Relaxed structures from a DFT study of interstitial Si near the interface of SiO2 on Si(001) (model 3)

They can include metastable forms and reference structures, such as a clean host or a free molecule. Learned potentials proposed many of the starting structures, and made any amorphous part.

A periodic cell (H6O69Si134, charge -1, net moment 1 μB), relaxed in r2SCAN:
209
Lattice="10.8886 0 0 0 10.8886 0 0.5359 0.1607 30.0152" pbc="T T T"
O 2.817 8.198 0.134
O 8.326 2.71 0.23
Si 4.401 4.113 0.631
Si 1.663 7.107 0.601
Si 3.937 9.319 0.621
Si 1.294 1.291 0.708
Si 7.458 7.39 0.74
Si 9.142 9.099 0.723
Si 7.254 1.569 0.765
Si 9.439 3.781 0.823
Si 2.824 5.416 1.842
Si 8.327 5.535 1.943
Si 5.588 8.214 1.927
Si 2.838 0.043 1.96
Si 5.679 2.777 2.048
Si 0.092 8.215 1.954
Si 8.306 10.842 2.077
Si 0.053 2.626 2.164
Si 4.233 6.772 3.246
Si 4.233 1.39 3.326
Si 1.493 4.095 3.319
Si 1.459 9.573 3.331
Si 6.99 4.187 3.371
Si 9.72 6.795 3.365
Si 6.844 9.574 3.4
Si 9.635 1.264 3.495
Si 2.863 8.161 4.607
Si 2.861 2.744 4.695
Si 8.299 2.753 4.705
Si 0.172 5.444 4.731
Si 5.564 5.478 4.712
Si 8.284 8.173 4.677
Si 5.533 0.047 4.76
Si 0.149 10.851 4.804
Si 1.543 6.833 6.046
Si 1.506 1.377 6.094
Si 6.921 1.438 6.062
Si 4.214 4.105 6.078
Si 9.684 4.061 6.062
Si 6.94 6.824 6.074
Si 4.173 9.512 6.051
Si 9.627 9.508 6.101
Si 8.298 0.059 7.416
Si 5.573 2.753 7.442
Si 8.286 5.419 7.412
Si 2.861 5.473 7.435
Si 0.137 8.177 7.441
Si 2.846 10.878 7.43
Si 0.133 2.724 7.453
Si 5.567 8.159 7.455
Si 4.206 1.372 8.777
Si 9.667 1.366 8.846
Si 1.505 4.09 8.8
Si 6.93 4.098 8.832
Si 9.712 6.725 8.75
Si 4.213 6.802 8.85
Si 1.48 9.549 8.825
Si 6.878 9.633 8.753
Si 9.106 9.053 9.418
Si 7.466 7.255 9.466
Si 5.538 0.057 10.179
Si 2.871 2.729 10.154
Si 8.288 2.734 10.187
Si 5.535 5.398 10.234
Si 11.034 5.413 10.183
Si 2.839 8.186 10.172
Si 0.184 10.936 10.236
Si 1.556 1.393 11.546
Si 1.506 6.773 11.527
Si 4.187 9.583 11.533
Si 6.883 1.404 11.558
Si 4.203 4.047 11.568
Si 9.667 4.084 11.559
Si 6.891 6.727 11.636
Si 9.692 9.568 11.576
Si 5.566 8.226 12.847
Si 8.201 10.848 12.837
Si 11.059 2.717 12.882
Si 2.894 5.445 12.914
Si 10.961 8.067 12.854
Si 5.558 2.761 13.008
Si 8.326 5.43 12.964
Si 2.859 10.923 12.968
Si 9.593 1.315 14.089
Si 1.428 9.427 14.143
Si 4.268 6.89 14.231
Si 1.548 4.063 14.261
Si 6.881 9.524 14.283
Si 4.208 1.399 14.411
Si 6.965 4.143 14.377
Si 9.662 6.783 14.362
Si 10.88 10.746 15.396
Si 2.803 8.171 15.55
Si 8.376 2.665 15.567
Si 11.095 5.39 15.636
Si 5.76 5.755 15.669
Si 8.264 8.194 15.661
Si 5.582 10.898 15.713
Si 3.046 2.972 15.774
O 1.069 0.874 16.109
Si 10.108 3.636 16.819
Si 4.216 4.626 16.885
Si 1.791 6.557 16.927
Si 3.994 9.627 16.915
Si 9.408 9.753 16.927
Si 7.271 1.138 16.96
Si 0.825 1.998 17.248
O 2.34 2.597 17.271
Si 6.909 7.13 17.266
O 3.016 5.604 17.463
O 8.352 10.895 17.481
H 3.093 10.552 17.66
O 5.009 3.993 18.165
H 9.721 3.993 18.198
O 6.756 1.982 18.266
O 1.085 7.197 18.253
O 10.003 8.991 18.261
Si 5.377 8.532 18.394
O 11.206 1.191 18.562
Si 6.309 3.399 18.904
O 7.551 4.451 18.928
O 9.556 6.431 18.97
Si 10.617 7.668 18.978
Si 7.975 6.021 19.135
O 5.994 9.808 19.261
O 4.771 7.51 19.545
Si 10.917 1.214 20.143
O 5.842 3.125 20.414
O 9.326 1.152 20.503
O 11.026 8.105 20.485
O 0.66 2.582 20.695
O 7.707 6.322 20.729
Si 5.654 10.39 20.737
O 4.67 0.781 20.778
O 0.698 10.755 20.766
O 3.252 2.941 21.036
Si 4.558 7.66 21.146
Si 4.719 2.331 21.251
O 1.587 4.95 21.402
Si 10.934 9.421 21.418
O 7.038 10.875 21.394
O 3.03 7.258 21.49
Si 8.596 0.242 21.64
Si 1.776 3.331 21.579
O 4.917 9.192 21.558
O 9.357 9.703 21.688
O 5.506 6.669 21.995
Si 7.005 6.103 22.176
Si 2.326 6.06 22.318
O 6.987 4.544 22.642
O 5.213 2.507 22.788
O 0.803 9.156 22.813
O 8.749 0.984 23.059
O 1.512 2.826 23.089
O 3.475 5.236 23.108
O 1.34 6.672 23.435
O 7.707 6.958 23.363
Si 6.207 3.493 23.61
H 1.968 3.242 23.828
Si 0.668 8.04 23.97
O 10.018 7.728 24.252
Si 8.094 1.207 24.511
O 7.211 2.563 24.468
Si 3.919 5.118 24.648
O 5.34 4.364 24.666
Si 8.579 7.207 24.702
O 7.191 10.794 24.909
O 2.744 4.205 25.303
O 4.037 6.576 25.321
O 1.354 8.571 25.313
O 9.322 1.422 25.539
O 8.719 5.802 25.511
O 7.959 8.359 25.667
O 5.443 8.822 25.708
H 2.826 10.569 25.813
Si 6.887 9.551 25.917
O 0.761 2.689 26.151
Si 4.549 7.657 26.418
Si 2.15 9.425 26.434
Si 10.163 2.232 26.65
Si 2.038 3.565 26.61
O 9.361 3.607 26.98
Si 8.975 5.185 26.99
O 3.262 8.402 27.061
O 3.127 2.612 27.32
O 5.298 4.146 27.407
O 6.932 10.18 27.413
O 5.412 6.825 27.515
O 1.113 9.977 27.545
O 1.638 4.785 27.578
O 5.378 1.44 27.723
O 10.194 6.031 27.674
O 7.609 5.354 27.826
O 10.367 1.197 27.882
Si 4.576 2.814 28.008
Si 6.026 5.437 28.096
Si 6.155 0.228 28.487
Si 0.584 5.531 28.551
Si 11.034 10.769 28.576
O 9.923 9.738 29.156
O 1.382 6.73 29.277
H 7.697 7.317 29.321
O 5.098 10.186 29.285
O 7.218 0.931 29.468
O 4.417 3.111 29.589
O 10.908 4.444 29.591
H 2.342 2.377 29.709
O 5.762 5.354 29.695
O 0.962 0.331 29.887

A periodic cell (H6O69Si134, charge +1, net moment 1 μB), relaxed in r2SCAN:
209
Lattice="10.8886 0 0 0 10.8886 0 0.5359 0.1607 30.0152" pbc="T T T"
O 2.803 8.195 0.131
O 8.326 2.694 0.221
Si 4.399 4.106 0.613
Si 1.655 7.098 0.578
Si 3.926 9.314 0.594
Si 1.286 1.285 0.701
Si 7.249 1.56 0.747
Si 7.453 7.377 0.743
Si 9.142 9.098 0.722
Si 9.437 3.767 0.803
Si 2.817 5.412 1.827
Si 2.84 0.038 1.948
Si 8.32 5.509 1.936
Si 0.092 8.207 1.946
Si 5.568 8.204 1.908
Si 5.682 2.772 2.035
Si 8.301 10.843 2.075
Si 0.047 2.622 2.162
Si 4.221 6.76 3.241
Si 4.234 1.391 3.307
Si 1.493 4.092 3.304
Si 9.726 6.77 3.336
Si 1.47 9.561 3.316
Si 6.983 4.166 3.381
Si 6.82 9.574 3.366
Si 9.619 1.277 3.497
Si 8.213 8.1 4.601
Si 2.865 8.158 4.616
Si 5.535 0.048 4.746
Si 2.86 2.74 4.666
Si 8.295 2.752 4.746
Si 0.17 5.437 4.721
Si 5.549 5.461 4.707
Si 0.144 10.844 4.77
Si 1.548 6.808 6.047
Si 9.572 9.435 5.995
Si 4.194 9.515 6.045
Si 1.496 1.369 6.096
Si 6.901 1.422 6.093
Si 4.204 4.092 6.066
Si 9.679 4.097 6.085
Si 6.912 6.807 6.081
Si 2.874 5.456 7.443
Si 8.302 5.451 7.427
Si 0.133 8.119 7.437
Si 5.564 8.191 7.434
Si 2.881 10.878 7.441
Si 0.136 2.761 7.467
Si 5.556 2.763 7.452
Si 8.249 10.9 7.452
Si 10.78 10.663 7.718
Si 4.211 1.385 8.796
Si 1.518 4.098 8.82
Si 6.929 4.117 8.813
Si 4.244 6.804 8.825
Si 9.66 6.788 8.815
Si 6.907 9.543 8.831
Si 9.586 1.492 8.889
Si 1.61 9.453 8.864
Si 8.283 8.151 10.137
Si 2.876 2.734 10.176
Si 11.027 5.428 10.169
Si 5.596 5.454 10.196
Si 5.544 10.936 10.168
Si 11.001 10.858 10.223
Si 8.209 2.809 10.279
Si 2.921 8.103 10.267
Si 1.526 1.367 11.535
Si 9.603 9.478 11.527
Si 6.85 1.393 11.589
Si 4.243 4.087 11.558
Si 9.683 4.112 11.585
Si 1.492 6.749 11.563
Si 6.96 6.814 11.556
Si 4.212 9.597 11.564
Si 8.208 10.846 12.837
Si 11.054 2.708 12.886
Si 2.908 5.436 12.928
Si 10.959 8.086 12.86
Si 5.589 8.219 12.852
Si 5.549 2.779 13.022
Si 8.319 5.464 12.957
Si 2.848 10.925 12.973
Si 9.592 1.314 14.093
Si 4.279 6.888 14.232
Si 1.43 9.434 14.152
Si 1.562 4.045 14.263
Si 6.893 9.524 14.291
Si 4.196 1.411 14.413
Si 6.967 4.16 14.375
Si 9.663 6.796 14.368
Si 10.883 10.754 15.409
Si 2.814 8.175 15.543
Si 8.378 2.678 15.562
Si 11.101 5.386 15.621
Si 5.764 5.761 15.68
Si 8.27 8.2 15.679
Si 5.58 10.903 15.703
Si 3.045 2.969 15.797
O 1.067 0.903 16.091
Si 10.111 3.643 16.818
Si 4.217 4.631 16.9
Si 1.788 6.566 16.92
Si 3.997 9.634 16.912
Si 9.41 9.765 16.945
Si 7.263 1.153 16.955
Si 0.822 1.999 17.264
O 2.338 2.598 17.284
Si 6.912 7.134 17.279
O 3.012 5.612 17.449
O 8.348 10.913 17.461
H 3.082 10.57 17.622
O 6.743 1.998 18.247
O 5.011 4.011 18.173
H 9.706 4.023 18.182
O 1.072 7.218 18.223
O 9.996 9.004 18.271
Si 5.373 8.539 18.405
O 11.188 1.173 18.551
Si 6.308 3.407 18.916
O 7.554 4.455 18.918
O 9.557 6.438 18.956
Si 10.616 7.676 18.985
Si 7.984 6.019 19.15
O 5.986 9.82 19.251
O 4.761 7.51 19.535
Si 10.918 1.208 20.145
O 5.847 3.121 20.418
O 9.328 1.149 20.502
O 11.039 8.105 20.482
O 0.671 2.584 20.662
O 7.715 6.32 20.733
Si 5.652 10.392 20.742
O 4.671 0.782 20.774
O 0.705 10.752 20.762
O 3.256 2.946 21.025
Si 4.552 7.655 21.145
Si 4.717 2.33 21.257
O 1.585 4.948 21.398
Si 10.941 9.421 21.424
O 7.042 10.868 21.387
O 3.026 7.252 21.484
O 4.916 9.187 21.547
Si 8.599 0.236 21.64
Si 1.777 3.329 21.568
O 9.361 9.697 21.678
O 5.505 6.661 21.978
Si 7.002 6.097 22.181
Si 2.325 6.054 22.319
O 6.987 4.538 22.64
O 5.211 2.505 22.792
O 0.803 9.152 22.819
O 8.752 0.973 23.061
O 1.504 2.809 23.069
O 3.475 5.23 23.107
O 1.345 6.668 23.439
O 7.697 6.956 23.365
Si 6.208 3.489 23.613
H 1.963 3.214 23.812
Si 0.665 8.031 23.973
O 10.015 7.713 24.25
Si 8.091 1.2 24.509
O 7.213 2.559 24.469
Si 3.92 5.11 24.645
O 5.345 4.362 24.67
Si 8.576 7.2 24.7
O 7.185 10.789 24.909
O 2.751 4.189 25.303
O 4.032 6.564 25.328
O 1.341 8.563 25.324
O 9.315 1.41 25.546
O 8.707 5.793 25.513
O 7.958 8.35 25.67
O 5.439 8.816 25.707
H 2.811 10.57 25.816
Si 6.885 9.541 25.906
O 0.754 2.681 26.153
Si 4.542 7.653 26.414
Si 2.145 9.419 26.432
Si 10.156 2.226 26.647
Si 2.034 3.556 26.602
O 9.354 3.598 26.993
Si 8.962 5.175 26.985
O 3.26 8.401 27.065
O 3.112 2.604 27.338
O 5.283 4.146 27.416
O 6.931 10.167 27.411
O 5.403 6.828 27.526
O 1.635 4.778 27.574
O 1.116 9.965 27.563
O 5.381 1.44 27.721
O 10.175 6.021 27.686
O 7.602 5.348 27.838
O 10.364 1.196 27.891
Si 4.567 2.808 28.001
Si 6.017 5.438 28.089
Si 6.152 0.219 28.466
Si 0.577 5.521 28.534
Si 11.031 10.766 28.57
O 9.918 9.737 29.168
O 1.367 6.724 29.274
H 7.704 7.3 29.326
O 5.088 10.187 29.277
O 7.207 0.906 29.476
O 4.42 3.092 29.595
O 10.922 4.44 29.602
H 2.338 2.387 29.721
O 5.755 5.356 29.699
O 0.948 0.325 29.901

A periodic cell (H6O69Si134), relaxed in r2SCAN:
209
Lattice="10.8886 0 0 0 10.8886 0 0.5359 0.1607 30.0152" pbc="T T T"
O 2.826 8.195 0.132
O 8.334 2.709 0.221
Si 4.406 4.11 0.618
Si 1.67 7.104 0.584
Si 3.945 9.319 0.604
Si 1.295 1.289 0.697
Si 7.264 1.565 0.747
Si 7.462 7.384 0.742
Si 9.151 9.101 0.721
Si 9.447 3.779 0.81
Si 2.829 5.415 1.832
Si 2.845 0.041 1.943
Si 8.334 5.525 1.939
Si 0.101 8.209 1.943
Si 5.591 8.217 1.92
Si 5.687 2.768 2.029
Si 8.319 10.852 2.071
Si 0.059 2.627 2.157
Si 4.236 6.77 3.239
Si 4.237 1.391 3.307
Si 1.501 4.094 3.309
Si 1.466 9.574 3.313
Si 6.997 4.165 3.363
Si 9.727 6.79 3.354
Si 6.859 9.575 3.382
Si 9.646 1.274 3.499
Si 2.855 8.158 4.604
Si 5.55 0.049 4.737
Si 2.867 2.742 4.679
Si 8.309 2.757 4.733
Si 0.172 5.438 4.724
Si 5.57 5.461 4.687
Si 8.295 8.174 4.662
Si 0.169 10.855 4.789
Si 1.534 6.821 6.05
Si 6.952 6.805 6.035
Si 4.175 9.528 6.016
Si 1.513 1.384 6.081
Si 6.927 1.415 6.072
Si 4.221 4.102 6.06
Si 9.699 4.078 6.093
Si 9.655 9.5 6.073
Si 5.512 8.119 7.347
Si 5.591 2.773 7.434
Si 2.86 5.45 7.438
Si 8.32 5.461 7.411
Si 0.159 8.168 7.414
Si 2.869 10.898 7.414
Si 8.297 10.906 7.383
Si 11.012 2.69 7.469
Si 6.865 9.527 8.636
Si 4.2 1.425 8.76
Si 1.5 4.072 8.792
Si 6.96 4.128 8.795
Si 4.214 6.807 8.823
Si 9.718 6.792 8.775
Si 1.517 9.536 8.773
Si 9.62 1.325 8.857
Si 11.045 5.426 10.146
Si 8.272 8.105 10.127
Si 5.485 10.915 10.146
Si 2.876 2.752 10.162
Si 8.289 2.779 10.185
Si 5.602 5.457 10.173
Si 2.845 8.186 10.168
Si 0.197 10.881 10.157
Si 7.733 10.356 10.71
Si 1.541 1.37 11.516
Si 4.238 4.11 11.541
Si 9.687 4.11 11.543
Si 1.525 6.757 11.513
Si 9.783 9.479 11.517
Si 4.168 9.586 11.543
Si 6.848 1.536 11.579
Si 6.96 6.797 11.558
Si 11.068 2.722 12.845
Si 5.596 8.245 12.815
Si 8.322 5.441 12.936
Si 2.915 5.457 12.903
Si 11.011 8.013 12.876
Si 8.172 10.819 12.927
Si 5.505 2.838 13.05
Si 2.84 10.93 12.963
Si 9.607 1.343 14.078
Si 1.43 9.435 14.146
Si 1.564 4.058 14.232
Si 4.286 6.91 14.209
Si 6.844 9.5 14.343
Si 4.183 1.407 14.412
Si 6.965 4.179 14.382
Si 9.651 6.772 14.363
Si 10.873 10.751 15.394
Si 2.812 8.175 15.538
Si 8.368 2.68 15.556
Si 11.099 5.377 15.61
Si 5.756 5.776 15.672
Si 8.26 8.182 15.681
Si 5.551 10.907 15.73
Si 3.037 2.977 15.774
O 1.062 0.881 16.099
Si 10.107 3.637 16.807
Si 4.213 4.632 16.882
Si 1.786 6.559 16.906
Si 3.97 9.632 16.932
Si 9.4 9.76 16.928
Si 7.258 1.15 16.952
Si 0.817 1.996 17.25
O 2.327 2.605 17.265
Si 6.903 7.132 17.282
O 3.01 5.61 17.448
O 8.341 10.907 17.459
H 3.046 10.534 17.674
O 5.013 4.006 18.155
H 9.715 4.017 18.177
O 1.069 7.209 18.216
O 6.752 1.996 18.254
O 9.998 9.006 18.258
Si 5.372 8.542 18.404
O 11.197 1.184 18.555
Si 6.307 3.409 18.904
O 7.554 4.455 18.923
O 9.552 6.442 18.958
Si 10.614 7.677 18.969
Si 7.976 6.023 19.143
O 5.987 9.821 19.258
O 4.772 7.513 19.546
Si 10.916 1.214 20.142
O 5.838 3.132 20.409
O 9.325 1.151 20.498
O 11.039 8.11 20.469
O 0.661 2.588 20.677
O 7.711 6.324 20.731
Si 5.652 10.397 20.742
O 4.67 0.788 20.774
O 0.702 10.758 20.763
O 3.25 2.948 21.026
Si 4.559 7.662 21.151
Si 4.715 2.337 21.25
O 1.584 4.953 21.403
Si 10.938 9.421 21.413
O 7.039 10.875 21.393
O 3.032 7.256 21.488
Si 8.599 0.238 21.636
Si 1.773 3.334 21.572
O 4.913 9.197 21.555
O 9.358 9.697 21.671
O 5.512 6.676 21.997
Si 7.008 6.104 22.181
Si 2.331 6.058 22.32
O 6.989 4.544 22.639
O 5.21 2.512 22.785
O 0.802 9.15 22.808
O 8.761 0.973 23.058
O 1.507 2.817 23.077
O 3.482 5.23 23.103
O 1.354 6.673 23.444
O 7.716 6.957 23.362
Si 6.21 3.492 23.608
H 1.968 3.225 23.818
Si 0.675 8.039 23.971
O 10.028 7.719 24.259
Si 8.099 1.202 24.505
O 7.216 2.558 24.458
Si 3.924 5.113 24.643
O 5.348 4.362 24.668
Si 8.587 7.202 24.702
O 7.194 10.79 24.903
O 2.752 4.197 25.298
O 4.04 6.57 25.319
O 1.358 8.584 25.311
O 9.322 1.419 25.538
O 8.718 5.796 25.512
O 7.966 8.354 25.667
O 5.448 8.818 25.701
H 2.833 10.579 25.824
Si 6.892 9.545 25.906
O 0.764 2.683 26.15
Si 4.553 7.654 26.41
Si 2.158 9.428 26.433
Si 10.165 2.228 26.646
Si 2.042 3.559 26.602
O 9.366 3.602 26.988
Si 8.976 5.18 26.988
O 3.269 8.401 27.059
O 3.128 2.606 27.321
O 5.3 4.146 27.409
O 6.938 10.173 27.405
O 5.416 6.826 27.514
O 1.645 4.779 27.572
O 1.125 9.971 27.557
O 5.388 1.441 27.721
O 10.194 6.027 27.676
O 7.614 5.351 27.834
O 10.371 1.193 27.882
Si 4.578 2.811 28
Si 6.029 5.438 28.09
Si 6.165 0.224 28.472
Si 0.591 5.528 28.538
Si 11.037 10.765 28.572
O 9.926 9.733 29.157
O 1.389 6.729 29.268
H 7.707 7.31 29.325
O 5.107 10.187 29.277
O 7.23 0.918 29.461
O 4.419 3.104 29.587
O 10.925 4.446 29.594
H 2.34 2.375 29.696
O 5.763 5.357 29.694
O 0.951 0.327 29.898

A periodic cell (H6O69Si134, charge +1, net moment 1 μB), relaxed in r2SCAN:
209
Lattice="10.8886 0 0 0 10.8886 0 0.5359 0.1607 30.0152" pbc="T T T"
O 2.809 8.201 0.133
O 8.321 2.716 0.222
Si 4.392 4.115 0.609
Si 1.652 7.11 0.574
Si 3.929 9.325 0.597
Si 1.282 1.293 0.69
Si 7.246 1.575 0.741
Si 7.447 7.388 0.735
Si 9.134 9.108 0.715
Si 9.438 3.785 0.8
Si 2.811 5.42 1.821
Si 2.83 0.046 1.942
Si 8.325 5.532 1.93
Si 0.085 8.217 1.938
Si 5.574 8.219 1.913
Si 5.676 2.784 2.029
Si 8.296 10.855 2.066
Si 0.044 2.629 2.151
Si 4.216 6.772 3.229
Si 4.228 1.397 3.299
Si 1.486 4.098 3.297
Si 9.712 6.801 3.347
Si 1.451 9.578 3.312
Si 6.989 4.181 3.362
Si 6.837 9.577 3.38
Si 9.627 1.276 3.489
Si 2.848 8.165 4.6
Si 5.531 0.055 4.737
Si 2.857 2.749 4.664
Si 8.292 2.756 4.725
Si 0.16 5.444 4.709
Si 5.561 5.482 4.684
Si 8.276 8.178 4.66
Si 0.142 10.853 4.784
Si 4.223 4.103 6.038
Si 1.52 6.824 6.033
Si 4.164 9.533 6.027
Si 1.503 1.379 6.057
Si 6.912 1.418 6.074
Si 9.682 4.087 6.072
Si 6.922 6.84 6.05
Si 9.624 9.505 6.08
Si 8.293 0.045 7.406
Si 0.134 2.713 7.429
Si 5.562 2.761 7.434
Si 8.272 5.438 7.394
Si 2.888 5.48 7.399
Si 0.145 8.17 7.402
Si 5.54 8.195 7.398
Si 2.835 10.895 7.416
Si 1.598 4.02 8.721
Si 9.674 6.794 8.726
Si 6.835 9.65 8.726
Si 4.196 1.384 8.758
Si 9.648 1.374 8.811
Si 6.935 4.1 8.803
Si 4.222 6.83 8.804
Si 1.472 9.536 8.782
Si 8.162 8.224 10.047
Si 0.192 5.3 10.079
Si 2.843 8.2 10.148
Si 5.519 0.075 10.15
Si 2.894 2.717 10.167
Si 8.277 2.728 10.176
Si 5.58 5.46 10.16
Si 11.023 10.894 10.151
Si 9.894 7.038 11.2
Si 1.514 1.363 11.514
Si 6.86 1.415 11.547
Si 4.248 4.092 11.542
Si 9.677 4.053 11.545
Si 1.53 6.78 11.503
Si 6.919 6.831 11.532
Si 9.625 9.542 11.482
Si 4.186 9.595 11.518
Si 5.554 8.233 12.828
Si 8.172 10.85 12.816
Si 2.877 0.072 12.936
Si 11.059 2.695 12.876
Si 2.906 5.43 12.912
Si 8.341 5.483 12.914
Si 5.572 2.798 12.999
Si 10.998 8.133 12.98
Si 9.582 1.306 14.069
Si 4.277 6.883 14.219
Si 1.506 9.501 14.19
Si 1.547 4.051 14.252
Si 6.871 9.521 14.274
Si 4.214 1.433 14.39
Si 6.981 4.174 14.368
Si 9.648 6.79 14.419
Si 10.868 10.762 15.405
Si 8.38 2.673 15.546
Si 11.096 5.375 15.639
Si 2.834 8.165 15.556
Si 5.761 5.762 15.673
Si 8.236 8.203 15.685
Si 5.577 10.912 15.689
Si 3.044 2.978 15.778
O 1.048 0.915 16.083
Si 10.103 3.63 16.825
Si 7.264 1.156 16.944
Si 4.213 4.633 16.891
Si 1.783 6.563 16.926
Si 4.001 9.648 16.911
Si 9.399 9.762 16.939
Si 0.824 2.002 17.268
O 2.341 2.597 17.265
Si 6.889 7.137 17.286
O 3.008 5.611 17.45
O 8.346 10.916 17.456
H 3.065 10.579 17.6
O 6.744 2.004 18.233
O 5.008 4.012 18.163
H 9.682 4.014 18.182
O 1.068 7.218 18.227
O 9.99 8.999 18.259
Si 5.362 8.55 18.415
O 11.206 1.168 18.554
Si 6.305 3.409 18.908
O 7.548 4.46 18.913
O 9.549 6.439 18.951
Si 10.609 7.677 18.984
Si 7.975 6.024 19.149
O 5.983 9.827 19.258
O 4.743 7.525 19.541
Si 10.921 1.211 20.148
O 5.845 3.119 20.408
O 9.329 1.154 20.496
O 11.028 8.112 20.479
O 0.669 2.591 20.659
O 7.704 6.33 20.728
Si 5.649 10.401 20.748
O 4.662 0.788 20.777
O 0.704 10.756 20.768
O 3.253 2.959 21.013
Si 4.543 7.666 21.154
Si 4.711 2.338 21.253
O 1.58 4.958 21.394
Si 10.934 9.425 21.427
O 7.038 10.886 21.385
O 3.017 7.265 21.493
Si 8.597 0.246 21.639
Si 1.776 3.339 21.564
O 4.915 9.197 21.556
O 9.354 9.704 21.676
O 5.499 6.669 21.98
Si 6.997 6.105 22.18
Si 2.318 6.062 22.321
O 6.983 4.545 22.631
O 5.202 2.518 22.786
O 0.797 9.151 22.819
O 8.754 0.984 23.058
O 1.509 2.814 23.064
O 3.47 5.236 23.103
O 1.335 6.669 23.442
O 7.696 6.963 23.361
Si 6.204 3.499 23.608
H 1.966 3.217 23.81
Si 0.659 8.035 23.977
O 10.009 7.721 24.254
Si 8.089 1.208 24.506
O 7.207 2.565 24.46
Si 3.916 5.119 24.642
O 5.344 4.376 24.664
Si 8.569 7.206 24.702
O 7.184 10.795 24.9
O 2.751 4.192 25.296
O 4.026 6.575 25.32
O 1.338 8.569 25.323
O 9.31 1.421 25.542
O 8.699 5.8 25.511
O 7.949 8.357 25.668
O 5.432 8.827 25.7
H 2.809 10.576 25.812
Si 6.878 9.551 25.902
O 0.75 2.689 26.144
Si 4.538 7.662 26.408
Si 2.142 9.427 26.432
Si 10.154 2.235 26.644
Si 2.028 3.565 26.596
O 9.354 3.608 26.99
Si 8.958 5.183 26.986
O 3.257 8.408 27.063
O 3.104 2.614 27.334
O 5.275 4.154 27.409
O 6.924 10.179 27.404
O 5.404 6.835 27.514
O 1.626 4.793 27.558
O 1.113 9.974 27.56
O 5.37 1.448 27.715
O 10.169 6.033 27.683
O 7.596 5.349 27.835
O 10.363 1.204 27.886
Si 4.56 2.816 27.997
Si 6.012 5.445 28.084
Si 6.148 0.233 28.463
Si 0.574 5.534 28.528
Si 11.025 10.773 28.567
O 9.91 9.744 29.157
O 1.37 6.736 29.264
H 7.691 7.312 29.319
O 5.092 10.198 29.279
O 7.208 0.93 29.461
O 4.413 3.101 29.591
O 10.924 4.451 29.595
H 2.329 2.385 29.698
O 5.745 5.366 29.692
O 0.938 0.328 29.901
